Simulation summary

Formula, System, Theory, Remark, "Trap energy ET − EV for the +5/+3 transition, with respect to the ZnO valence band [eV]"
an O vacancy with added N near the interface of amorphous Al2O3 on ZnO(11-20), 0.5 Å into the amorphous Al2O3 from interface 1, HSE06 hybrid DFT, one site in one model; the glass itself may hold the carrier; the defect moves or rebonds away from this site; includes a wider rearrangement of the stack; this method missed its lab check, 0.39